Simulation summary

At the TASK level, interstitial hydrogen close to the interface of Al2O3 with the (0001) face of 4H-SiC (2.5 Å into the 4H-SiC from interface 1, the Si face, (0001), of 4H-SiC against Al2O3, bonded to 1 C + 1 Si at charge +1, bonded to 3 Si at charge -1) (remark: one site in one model; a metastable level in HSE06; the same calculation in HSE06 missed its lab check) shows a transition level above valence band of 4H-SiC (0/-1) of 0.82 eV.

At the transition-state theory on r2SCAN+rVV10 level, bis(ethylcyclopentadienyl)ruthenium adsorbed on a full inhibitor layer of methanethiol (bound by MeSH → CH3S* + ½ H2; 6.3 per nm²) on bare Ru(0001) slab (1.57 nm² periodic slab, gas held at 10 Pa) (remark: not checked against measurements; with estimated vibrations) shows a log10 of the equilibrium fractional coverage by the intact molecule, ignoring reactions (250 °C) of -8.6.

According to ωB97M-V/C-PCM//B3LYP-D4, the reaction in which H2O2 in water oxidizes the germanium–silicon bond of the SiGe model cluster Ge(SiH3)(OH)2-SiH3 (1 further explicit water, etchant at 1 mol/L, multistep oxidation) (remark: this method missed its lab check) has a Gibbs energy of the reactant complex relative to the separated reactants (25 °C) of 19.6 kJ/mol, a Gibbs energy of the first transition state relative to the separated reactants (Si-O forms and 2 H transfers, 25 °C) of 90.1 kJ/mol, a Gibbs energy of the first intermediate relative to the separated reactants (with the bond whole, 25 °C) of 88.9 kJ/mol, a Gibbs energy of the second transition state relative to the separated reactants (Ge-Si breaks, 25 °C) of 97.6 kJ/mol, a Gibbs energy of the second intermediate relative to the separated reactants (with the bond broken and nothing in its place, 25 °C) of 26.0 kJ/mol and a Gibbs energy of the third transition state relative to the separated reactants (Ge-O forms, O-O breaks and 2 H transfers, 25 °C) of 68.5 kJ/mol.

According to r2SCAN, substitutional P on the O site in cassiterite (tin dioxide) (q = +5, P displaced from the lattice site on relaxation, similar to a vacancy–interstitial complex) (remark: its structure depends on the supercell's size) has a distance from P to O (the 2 nearest O among the neighbors of P and of its starting site) of 1.61 Å, a stretching force constant between P and O (the 2 nearest O among the neighbors of P and of its starting site) of 20.4 eV/Å², a distance from P to O (the 3rd nearest O among the neighbors of P and of its starting site) of 1.68 Å, a stretching force constant between P and O (the 3rd nearest O among the neighbors of P and of its starting site) of 12.1 eV/Å², a distance from P to Sn (the 2 nearest Sn among the neighbors of P and of its starting site) of 3.23 Å and a stretching force constant between P and Sn (the 2 nearest Sn among the neighbors of P and of its starting site) of 2.1 eV/Å².

According to r2SCAN ΔSCF on r2SCAN+rVV10 geometries, a surface Ti atom (bonded to H and 7 Si, and to Si of the adsorbate; level with the adsorbate-free surface's top heavy atom) beside reacted Si2H6 (split into 2 × SiH3 (on Si and Ti)) on bare C54-TiSi2(001) (coverage 0.64 per nm²) (remark: its lab check passed, but had no case like this; the thin slab distorts; the surface is metastable, as it has a lower form; other products may be lower) has a core-level Ti 2p3/2 binding-energy shift (relative to the substrate's own line) of 0.57 eV, an initial-state part of the Ti 2p3/2 shift (relative to the substrate's own line) of 0.92 eV and a final-state (screening) part of the Ti 2p3/2 shift (relative to the substrate's own line) of -0.35 eV.

According to HSE06, Zr on Al's site in alpha-Al2O3 (R-3c) (charge -1, spin 1, about C3 symmetry, nucleus: Zr with 6 O at 2.12 to 2.23 Å, part of the defect and with the most spin) has a net spin on the atom (in its Voronoi cell) of 1.324 electrons, a net s spin on the atom (in its PAW sphere) of 0.096 electrons, a net p spin on the atom (in its PAW sphere) of -0.003 electrons, a net d spin on the atom (in its PAW sphere) of 1.006 electrons and a net f spin on the atom (in its PAW sphere) of 0.001 electrons.

According to HSE06, an O vacancy complexed with an O vacancy in IGZO (No. 10) (ordered-cation model, O site with local environment In×3, Zn×1, mean 2.12 Å, and O site with local environment In×3, Zn×1, mean 2.12 Å, N↑ − N↓ equivalent to 1 μB at q = +1 and 0 μB at q = 0, q = 0 not in its lowest-energy configuration but a metastable one) (remark: one charge is never the lowest (negative U); such energies were too low in their lab check) has a vertical photoionization energy (electron release from charge 0) of 1.19 eV and a vertical emission energy if radiative (hole capture at charge 0) of 1.83 eV.

According to PBEsol (partly with r2SCAN force constants) + T-matrix and Boltzmann transport, a substitutional Na atom in diamond (carbon) (+1 charge state with 2 unpaired e⁻, excluding scattering by free carriers) (remark: the same calculation in r2SCAN missed its lab check on dopants that give free carriers; leaves out scattering by the defect's spin or reorientation; rough, as its spin state depends on the k-points; sensitive to a small gap between the defect's levels) has a lattice thermal conductivity at 300 K (1e17 defects/cm³) of 2290 W/(m K), a lattice thermal conductivity at 300 K (1e18 defects/cm³) of 2140 W/(m K), a lattice thermal conductivity at 300 K (1e19 defects/cm³) of 1510 W/(m K) and a lattice thermal conductivity at 300 K (1e20 defects/cm³) of 560 W/(m K).

According to scalar-relativistic ωB97M-V, an isolated pair of neutral Be and Y atoms (lowest electronic state found, relative to the separate atoms) (remark: not checked against measurements) has an interaction energy (1.4 Å apart) of 8.373 eV, an interaction energy (1.5 Å apart) of 6.209 eV, an interaction energy (1.6 Å apart) of 4.716 eV, an interaction energy (1.8 Å apart) of 2.646 eV, an interaction energy (2 Å apart) of 1.235 eV and an interaction energy (2.2 Å apart) of 0.432 eV.

At the PBEsol level, Sn-substituted anatase TiO2 (1 Sn on Ti sites per 8 formula units) ((101) film at +2% biaxial strain, space group Cm, the ideal anatase cell's axes) (remark: the same calculation in r2SCAN+rVV10 missed its lab check; r2SCAN+rVV10 missed a lab check of how strain shifts anatase's soft mode) shows a soft-mode frequency along a of 125 cm-1, a soft-mode frequency along b of 41 cm-1, a soft-mode frequency along c of 154 cm-1, a soft-mode share of the ionic permittivity along a of 0.14, a soft-mode share of the ionic permittivity along b of 0.16 and a soft-mode share of the ionic permittivity along c of 0.11.

At the r2SCAN+rVV10 level, Mg6/H-Si(111), with one H on every top Si atom (most stable 3D or vertical isomer) shows a shortest Mg-Mg distance within the cluster of 2.89 Å, a shortest distance to a surface H atom of 2.16 Å, a net Hirshfeld spin moment on the cluster of 0.0 μB and an adhesion energy against the free cluster frozen in this shape (positive if bound) of 0.91 eV.

According to r2SCAN with semicore states, an O atom (bonded to 2 In and 2 Ga at 1.86 to 2.27 Å) in amorphous 2:1:1 indium-gallium-zinc oxide (melt-quench model no. 1, without defects) (remark: such values missed their lab check; a learned potential made the glass) has a quadrupole coupling C_Q of ¹⁷O of 2.34 MHz.

At the HSE06-D3(BJ)//r2SCAN+rVV10 level, the etch reaction 1/2 Y2O3(s) + 3 HCl(g) + pyridine(g) → YCl3(py)(g) + 1.5 H2O(g) (py = pyridine) of bulk solid phase of Y2O3 (Ia-3) (remark: only r2SCAN+rVV10 has a lab check's verdict) shows an overall reaction energy per atom removed of -0.43 eV.

According to rev-vdW-DF2, the band of the bend of OH bonded to two Sr (mixed with the skeletal bend at OH bonded to two Sr and Ti; 5 modes per cell) on hydroxylated tetragonal SrTiO3(001), SrO-ended, with 3.3 OH that bridge two Sr and 3.3 lattice OH per nm² (supercell cross-section 1.2 nm²) (remark: not checked against measurements; the real surface's full reconstruction is left out) has an infrared intensity (per cell, field normal to the surface) of 0.0 km/mol.

According to DLPNO-CCSD(T)/CBS//B3LYP-D4 plus ωB97M-V/SMD solvation, the aqueous cleavage of the Si-O bond of SiF2-O in the ring SiF2O(SiH2O) (a cluster model of strained SiO2) by F⁻ (3 additional explicit waters, etchant concentration 1 mol/L, associative mechanism, alternative to the lowest-energy path located) (remark: this method missed its lab check; rough, as a constrained structure stands in for a saddle) has a Gibbs energy barrier at 25 °C (largest rise from the reactants or any minimum reached first) of 57.8 kJ/mol.

At the LAK + Boltzmann transport with a constant mean free path level, vanadium boride (V3B2) (No. 127) (r2SCAN-optimized geometry) (remark: not checked against measurements) shows a transverse orbital magnetoresistance Δρ/ρ (averaged over three axes, with field times mean free path at 100 T nm) of 1.4 %, a transverse orbital magnetoresistance Δρ/ρ (averaged over three axes, with field times mean free path at 1000 T nm) of 31 %, a longitudinal orbital magnetoresistance Δρ/ρ (averaged over three axes, with field times mean free path at 100 T nm) of 0.39 % and a longitudinal orbital magnetoresistance Δρ/ρ (averaged over three axes, with field times mean free path at 1000 T nm) of 5.9 %.

At the rev-vdW-DF2 on r2SCAN+rVV10 geometries level, one Ga atom on suspended graphene bearing a triple-vacancy defect (remark: not checked against measurements; the path didn't fully converge; a trap on the path costs more to leave; leaving the opening costs more) shows a barrier to pass through the sheet from where it lands of 0.28 eV.

According to r2SCAN-D4//rev-vdW-DF2, the sublimation Zn2(S2CNEt2)4(s) → Zn2(S2CNEt2)4(g) (molecular crystal, space group P21/c, 2 formula units per primitive cell) (remark: the same calculation in rev-vdW-DF2 missed its lab check on differences between like compounds) has a static sublimation energy (no vibrations) of 227.5 kJ/mol, a sublimation enthalpy at 298 K of 223.3 kJ/mol and a D4 dispersion part of the static sublimation energy of 131.6 kJ/mol.

At the RPBE on r2SCAN+rVV10 geometries level, one In atom on free-standing monolayer 1H-WSe2 with a vacancy of one W and three of its Se neighbours (cut from the upper face) (remark: not checked against measurements; leaving the opening costs more) shows a barrier to pass through the sheet from where it lands (from above) of 0.71 eV, a barrier to pass through the sheet from where it lands (from below) of 0.66 eV and a barrier to pass through the sheet from its deepest site of 0.61 eV.

At the r2SCAN+rVV10 level, the reaction Hf-O + H2 → Hf-H + H-O of one molecule with one Hf-O bond in a-HfSiO4 (saddle-point configuration, one Hf–O bond (2.1 Å) picked for low saddle-point energy, attacked Hf bound to 5 O, leaving O shared by 3 Hf, angles of 97° and 108° with this bond) (remark: a learned potential made the glass; the attacked bond doesn't fully break) shows a distance from the attacked Hf to the leaving O of 2.44 Å, a distance from the attacked Hf to the molecule's attacking H of 1.94 Å, a distance from the molecule's attacking H to the transferred H of 1.28 Å and a distance from the leaving O to the transferred H of 1.06 Å.

According to HSE06 + one-dimensional multiphonon theory, a substitutional Bi atom complexed with a vacancy in germanium (net spin moment: 2 μB for charge -1, 1 μB for charge -2) (remark: the spin is unsure; depends on the cell's size; from an extrapolated curve; other routes probably dominate; such values missed their lab check badly, and real capture can be far faster) has a direct multiphonon capture cross-section at 300 K (hole capture at charge -2) of 6.3e-22 cm², a direct multiphonon capture cross-section at 450 K (hole capture at charge -2) of 4.7e-20 cm², a direct multiphonon capture coefficient at 300 K (hole capture at charge -2) of 1.2e-14 cm³/s and an activation energy of the capture cross-section near 300 K (hole capture at charge -2) of 0.28 eV.

According to binary-encounter-Bethe (BEB) theory on Hartree-Fock orbitals with an ωB97M-V threshold, gaseous CoCp (name: (cyclopentadienyl)cobalt) (remark: not checked against measurements; Hartree-Fock's electronic state may differ from DFT's) has a peak total electron-impact ionization cross section of 14.5 Å² and an electron energy at the peak of the ionization cross section of 81 eV.

According to r2SCAN+rVV10, NEt3 adsorbed on Co(0001), with a full layer of H in fcc hollows (coverage 1.19 per nm², intact) (remark: not checked against measurements) has an adsorption energy (negative if bound) of -0.61 eV.

At the rev-vdW-DF2//r2SCAN+rVV10 level, the reaction SiH4(g) → SiH3* + H* (dissociative adsorption) at the two atoms of one dimer (bare Ge and bare Ge) on otherwise hydrogen-terminated Si(001) 2x1 surface (periodic surface cell, 2.36 nm²) (remark: r2SCAN+rVV10 missed its lab check on barriers) shows an activation barrier (from the adsorbed state) of 0.61 eV, a transition-state energy (relative to the separated reactants) of 0.33 eV, a reverse barrier of 1.84 eV and an overall barrier (largest rise from any state to a later one) of 0.61 eV.